First-principles data

An O atom (bonded to 1 In, 1 Ga and 1 Zn at 1.87 to 2.12 Å) in low-density a-InGaZnO$_4$ (ρ = 5.24 g/cm³) (defect-free, quenched sample 1) was studied in HSE06 on r²SCAN geometries (remark: such values missed their lab check; a learned potential made the glass), where its ¹⁷O quadrupole coupling constant (C_Q) equals 4.98 MHz.
an M-phase (P21/c) Hf$_{0.5}$Zr$_{0.5}$O$_2$ (110) film with 8 layers of metal ions and vacuum on both sides (Hf and Zr in alternate planes, with 2 × (O replaced by 2 F) on each face per 38 Å² cell) was studied in r²SCAN+rVV10 (remark: not checked against measurements), where its mean M–(μ_3-O) bond distance on the face with the lower vacuum energy level equals 2.08 Å and its mean Bader charge on O atoms coordinated by 3 cations on the lower-vacuum-level face equals -1.30 e.
a nonpolar o-phase (Pbcn) HfO$_2$ (101) film with 8 layers of metal ions and vacuum on both sides (indexed on a 4.9 × 5.7 × 5.2 Å cell, with 3 H2O taken up on each face per 41 Å² cell) was studied in LDA on r²SCAN+rVV10 geometries (remark: the same calculation in r2SCAN+rVV10 missed its lab check), where its E$_{surf}$ (mean of both faces, relative to the crystal and free H2O at 0 K) equals -0.41 J m⁻² and its ΔE$_{ads}$ per H$_2$O vs. the bare slab (exothermic if negative) equals -1.850 eV.
Within ωB97X-D3(BJ), gaseous N2H4 (name: hydrazine) is found to have a Hirshfeld charge q(NH$_2$) per group of 0.00 e.
Within HSE06 on r²SCAN+rVV10 geometries, CaTiO$_3$ (perovskite) ((111) film at +2% biaxial strain, space group Pc) (remark: not checked against measurements) is found to have a calculated band gap of 4.10 eV.
Within transition-state theory on HSE06-D3(BJ)//r²SCAN+rVV10, Mo(CO)6 adsorbed on a full inhibitor layer of acetic acid (bound by AcOH + OH* → C2H3O2* + H2O; 3.4 per nm²), less one molecule per cell, on amorphous SiO2 with 4.1 OH per nm² (1.45 nm² cell, gas at 10 Pa) (remark: not checked against measurements; one patch of a glass that a learned potential made; the slab has a lower form; with estimated vibrations) is found to have a log₁₀ of the equilibrium fractional surface coverage of the undissociated molecule at 250 °C, reactions excluded of -7.1.
Within transition-state theory on optB88-vdW//r²SCAN+rVV10 (no better than guessing on published processes), the initial uptake of HfCl4 after the inhibitor butylphosphonic acid (100 Pa; a full layer wherever it stays) on clean Cu(111) compared with amorphous SiO$_2$ with an OH density of 4.1 nm⁻² (precursor at 10 Pa) (remark: r2SCAN+rVV10 missed its lab check on sticking probabilities; first steps on ideal surfaces, not a film's selectivity; one patch of a glass that a learned potential made; the limits are for a further step that takes 1 s or no time; the slab has a lower form; this approach missed its lab check on selectivity; uptake on Cu(111) is rough; uptake on SiO2 may be too high) is found to have a lower limit of log10 of the uptake-rate ratio Cu(111)/SiO$_2$ at 150 °C of -17.3, a lower limit of log10 of the uptake-rate ratio Cu(111)/SiO$_2$ at 250 °C of -17.3, a lower limit of log10 of the uptake-rate ratio Cu(111)/SiO$_2$ at 350 °C of -17.2, an upper bound on log10 of the uptake-rate ratio, Cu(111) to SiO$_2$, at 150 °C of -11.5, an upper bound on log10 of the uptake-rate ratio, Cu(111) to SiO$_2$, at 250 °C of -10.0 and an upper bound on log10 of the uptake-rate ratio, Cu(111) to SiO$_2$, at 350 °C of -9.0.
the gas-phase reaction InH3(NH2Me) → InH3 + MeNH2 was studied in ωB97M-V//PBE0-D3(BJ) (remark: this method missed its lab check), where its BDE_298 equals 82.9 kJ/mol, its reaction free energy at 298 K and 1 bar equals 44 kJ/mol, its reaction free energy at 500 K and 1 bar equals 17 kJ/mol and its reaction free energy at 700 K and 1 bar equals -10 kJ/mol.
Ca$_3$Pb (Pm-3m) (r2SCAN structure) was studied in LAK (remark: its Fermi surface is small, so slight doping could change this greatly; it has a gap, or nearly one, in some functional, so may be no metal; the lattice has imaginary phonons at 295 K in one or more functionals), where its areal ballistic conductance for transport normal to the (001) plane equals 0.0164 ×10¹⁵ S/m², its areal ballistic conductance for transport normal to the (110) plane equals 0.0172 ×10¹⁵ S/m² and its areal ballistic conductance for transport normal to the (111) plane equals 0.0174 ×10¹⁵ S/m².
the reaction CH3CH(OH)CH2NCH2* → CH3CH(O)CH2NCH2* + H* on Ni-terminated δ-Ni2Si(100) (axes b < a < c) was studied in harmonic transition-state theory on rev-vdW-DF2 (remark: this method missed its lab check on barriers), where its decadic logarithm of the forward rate coefficient in s⁻¹ at 200 °C equals 4.9, its decadic logarithm of the forward rate coefficient in s⁻¹ at 300 °C equals 6.1, its decadic logarithm of the forward rate coefficient in s⁻¹ at 400 °C equals 6.9, its lg(k$_{rev}$/s⁻¹) at 300 °C, site-normalised, unit coverages equals 1.4 and its common logarithm of the reaction probability per molecule striking the surface from the gas at 300 °C equals 0.0.
Within r²SCAN+rVV10, the reaction O-H* + HfCl4 → O-HfCl3* + HCl at a full inhibitor layer of butanethiol (bound by BuSH + OH* → C4H9S* + H2O; 3.0 per nm²), less one molecule per cell, on hydroxylated monoclinic ZrO$_2$(-111) facet bearing 4.5 bridging OH groups per square nanometer (1.33 nm² cell) (remark: not checked against measurements; from a constrained structure, not a true saddle; the products lie above the transition state) is found to have an apparent barrier (transition state vs. separated reactants) of -1.98 eV and a TS energy on the inhibited surface relative to that on the uninhibited surface, each at its best site of 0.39 eV.
Within B2GP-PLYP-D3(BJ)//ωB97X-D3(BJ), the gas-phase dissociative electron attachment e⁻ + CI2 → CI⁻ + I (remark: not checked against measurements) is found to have a 0 K thermochemical threshold energy of 0.37 eV.
Within PBE0-D3(BJ)//ωB97X-D3(BJ), the gas-phase dissociative ionization e⁻ + As(OMe) → As + OCH3⁺ (rearranged) + 2 e⁻ (remark: not checked against measurements) is found to have a 0 K thermochemical threshold energy of 9.99 eV.
P at the Si position in zircon-type hafnium silicate (net spin 1 μB at charge -4 and 0 μB at charge -5) was studied in HSE06 (remark: it has rearranged away from the named sites; one charge is never the lowest (negative U); an unsure charge correction; one vibration describes it poorly; such values missed their lab check), where its electron–phonon coupling strength (Huang–Rhys factor) in charge state -4, from the geometry of charge state -5 equals 34, its effective vibrational energy ħΩ of the charge -4 state along the -4/-5 configuration coordinate equals 53 meV, its electron–phonon coupling strength (Huang–Rhys factor) in charge state -5, from the geometry of charge state -4 equals 55, its effective vibrational energy ħΩ of the charge -5 state along the -4/-5 configuration coordinate equals 29 meV and its FWHM at 0 K of the luminescence from hole capture by a centre of charge -5 equals 0.49 eV.
the dissociation of adsorbed SiClF$_2$ into adsorbed SiClF and adsorbed F on the Si-terminated (021) surface of C49-TiSi$_2$ (indexed with a < c < b) was studied in optB88-vdW//rev-vdW-DF2 (remark: the same calculation in rev-vdW-DF2 missed its lab check), where its transition-state energy relative to the adsorbed reactant equals 0.70 eV.
Within rev-vdW-DF2, the CH$_3$OH* fragmentation step giving CH$_3$* + OH* on an Ru(10-15) slab (remark: a lower path, on which other bonds change too, may exist) is found to have a breaking C-O bond distance at the TS of 2.01 Å, a ν$_{imag}$ of the transition state (magnitude, slab frozen) of 567 1/cm, a q$_{Bader}$(ads) at the TS of -0.26 e and a ΔZPE‡ (forward) of -0.18 eV.
Si at the Sb position in zinc-blende aluminum antimonide (charge -1, no free-carrier scattering, 1e20 defects/cm³) was studied in r²SCAN + T-matrix and Boltzmann transport (remark: this method missed its lab check on dopants that give free carriers; the defect's scattering is probably a little low), where its κ$_{lat}$ at 300 K with the defect modeled as a pure force-constant perturbation equals 55.2 W/m·K.
Se at the O position in rutile titanium dioxide was studied in r²SCAN with HSE06 band edges (remark: a further charge may be stable), where its max. stable charge state q equals 6 e and its lowest stable charge state q equals 0.00 e.
Within rev-vdW-DF2, the dissociation of adsorbed CH$_3$NHCH$_2$ into adsorbed CH$_3$NHCH and H on Ni(111) (remark: this method missed its lab check) is found to have a transition-state energy relative to the adsorbed reactant of 0.55 eV.
The band of the rock of CH3 bonded to Si (the highest in wavenumber of 3 such; 3 modes per cell) at the reacting site after the step N-H* + SiMe3Cl → N-SiMe3* + HCl on β-Si$_3$N$_4$(0001) functionalized with NH$_2$ at 6.0/nm² and NH at 6.0/nm² (1.5 nm² cell) was studied in r²SCAN+rVV10 (remark: such values missed their lab check in r2SCAN+rVV10; the product may have lower forms), where its mean harmonic wavenumber weighted by IR intensity equals 857 1/cm and its harmonic frequency with H replaced by D equals 749 1/cm.
zincblende Al$_{0.67}$Sc$_{0.33}$N with 2.08% of the cations replaced by Be and 2.08% of the anions by O (stress-free, one quasi-random Al31Sc16BeN47O cell) was studied in r²SCAN+rVV10, where its mean q$_B$(Al) equals 2.48 e, its mean q$_B$(Sc) equals 1.87 e, its mean q$_B$(Be) equals 1.73 e, its mean q$_B$(N) equals -2.28 e and its mean q$_B$(O) equals -1.66 e.
the polar Pca2₁ phase of Hf$_{0.5}$Zr$_{0.5}$O$_2$ with 6.25 cat.% Ce (stress-free, one quasi-random Hf15Zr15Ce2O64 cell, uniform polarization reversal with oxygen crossing the cation planes, through Pbcm) was studied in PBEsol (remark: the same calculation in r2SCAN+rVV10 missed its lab check; real films switch at far lower fields), where its intrinsic switching field from the maximum slope of the energy path, forward equals 15.8 MV/cm and its homogeneous-switching coercive field from the path's steepest slope, backward equals 15.8 MV/cm.
An O atom (bonded to C and Zr; one of 4 alike) of gaseous tetraisopropoxozirconium (Zr(OiPr)4) (isolated molecule) was studied in RPBE ΔSCF on r²SCAN+rVV10 geometries (remark: its lab check passed, but lacked some of these elements), where its O 1s BE (vs. E$_{vac}$, one-point calibration to experiment) equals 536.15 eV and its O 1s chemical shift referenced to the oxygen atom bonded to 2 H in the free H$_2$O molecule equals -3.75 eV.
polar orthorhombic (Pca21) ZrO2 with uncompensated vacancies on 6.25% of the O sites (stress-free, Zr32O60 cell, single domain, axis 1 the long one and 3 along the polarization as counted from fluorite) was studied in r²SCAN+rVV10 (remark: not checked against measurements), where its elastic stiffness coefficient c11 (Voigt notation) equals 360 GPa, its elastic stiffness coefficient c22 (Voigt notation) equals 353 GPa, its elastic stiffness coefficient c33 (Voigt notation) equals 290 GPa, its elastic stiffness coefficient c23 (Voigt notation) equals 108 GPa, its elastic stiffness coefficient c13 (Voigt notation) equals 105 GPa and its elastic stiffness coefficient c12 (Voigt notation) equals 150 GPa.
The etch step (*Si)SiI3 + H2O(g) → *SiH + SiI3(OH)(g) (H2O breaking the last Si-Si back bond) on Si(111) with a single hydrogen atom chemisorbed on each first-layer silicon atom (1.15 nm² cell) was studied in r²SCAN+rVV10 (remark: its k-points omit Γ, so the gap may be too wide), where its highest occupied orbital energy of the initial slab on the absolute vacuum scale equals -5.29 eV, its lowest unoccupied orbital energy of the initial slab on the absolute vacuum scale equals -3.86 eV and its vacuum-aligned highest occupied level of the product slab, free of gaseous products equals -5.05 eV.
An O atom (bonded to 3 Ga; 3.14 Å from the defect) at interstitial H (charge -1; as H on metal; nearest metals Ga at 1.5 Å, Ga at 2.5 Å, In at 2.5 Å, Ga at 3.0 Å and Ga at 3.2 Å) in amorphous In-Ga oxide (In:Ga = 1:5) was studied in r2SCAN (remark: such values missed their lab check; a learned potential made the glass; usually not the lowest form at this charge; includes a lasting rearrangement of the glass), where its ¹⁷O quadrupole coupling constant (C_Q) equals 4.49 MHz and its asymmetry η$_Q$ of the quadrupole coupling tensor equals 0.75.
Within r²SCAN (VASP), Sn substituting for P at the (111) coherent twin boundary in GaP (gallium phosphide) (F-43m) (a rotation twin, charge -1, relative to its site in the bulk on the polar fault's lower-energy side) (remark: not checked against measurements; uncertain by about 0.005 eV from the potential step across the fault) is found to have a relative energy of the site with local hexagonal stacking 1.2 Å from the fault midplane on the cation-face side of -0.030 eV, a relative defect energy ΔE at a cubic (k) site 2.0 Å from the fault mid-plane towards the anion-polar face of -0.006 eV, an E$_{seg}$ (cubic stacking, 4.3 Å from the fault midplane toward the cation face) of -0.001 eV, a relative defect energy ΔE at a cubic (k) site 5.1 Å from the fault mid-plane towards the anion-polar face of 0.003 eV and an E$_{seg}$ (cubic stacking, 7.5 Å from the fault midplane toward the cation face) of 0.000 eV.
Within LC-ωPBE-D3(BJ)/SMD//B3LYP-D4, the aqueous cleavage of the Si-O bond of Si(OH)2F-OSi(OH)3 (a cluster model of SiO2) by OH⁻ (no further explicit waters, etchant at 1 mol/L, associative path) (remark: this method missed its lab check; with so few waters the separated reactants lie too high, so the etchant seems too reactive) is found to have a G$_{rel}$ of the reactant complex (RC) at 25 °C, with the infinitely separated reactants set to zero of -75.5 kJ/mol, a first transition-state free energy with respect to infinitely separated reactants (silicon–oxygen bond formation and hydrogen transfer, 25 °C) of -43.2 kJ/mol, a ΔG of the adduct intermediate with respect to the separate reactants at 25 °C of -83.3 kJ/mol, a Gibbs free energy of TS2 (Si–O bond cleavage) relative to the separated reactants at 25 °C of -41.4 kJ/mol and a Gibbs free energy of the product complex relative to the separated reactants at 25 °C of -58.5 kJ/mol.
S-doped Σ13 (431)[-111] symmetric tilt grain boundary in bcc Mo (one solute atom per 1.01 nm²) was studied in PBEsol (remark: only its sign in r2SCAN was checked against measurements), where its ΔW$_{sep}$ per solute atom (Rice-Wang), as-cleaved solute site, negative for embrittlement equals -2.15 eV.
Within RPBE, a Si dangling bond (backed by two O and one Si) near the interface of SiO2 on Si0.75Ge0.25(110) strained to Si (1.4 Å into the amorphous SiO2 from interface 1, total charge 0, reaction: Si• + H2O → Si-OH + H) (remark: one path at one site in one model; the released atom ends up bonded, not free; an end point may not be fully relaxed; not checked against measurements) is found to have an E$_{FS}$ relative to neutral DB + H$_2$O(g) of -0.18 eV.
the gas-phase dissociative electron attachment e⁻ + SiMe2(NCO) → SiMe(NCO)⁻ + CH3 was studied in PBE0-D3(BJ)//ωB97X-D3(BJ) (remark: not checked against measurements), where its 0 K thermochemical threshold energy equals 1.58 eV.
Within r²SCAN on HSE06 geometries, B at the Si position in zinc-blende silicon carbide (3C polytype, charge 0, spin 1/2, about C3v symmetry, nucleus: C with 4 Si at 1.89 to 1.90 Å, 2.96 Å from the atom with the most spin, mean of 3 alike) (remark: in a test radical the isotropic part was over 25% off the all-electron value) is found to have an A$_{iso}$(¹³C) of 16.5 MHz and a b(¹³C) (where A∥ = a + 2b) of 5.14 MHz.